DFT results

Co₂₅Ru₄ in I4̄3m, no. 217, dilute V dopant; DFT (r2SCAN); enthalpy of solution of V -0.77 eV; V dissolution enthalpy under solute-saturated conditions 0.01 eV; change in crystal volume on incorporating a single vanadium impurity 1.5 Å3
TaRu₇ in P6̄m2, no. 187, dilute V dopant; DFT (r2SCAN); enthalpy of solution of V -0.83 eV; V dissolution enthalpy under solute-saturated conditions 0.10 eV; change in crystal volume on incorporating a single vanadium impurity -4.5 Å3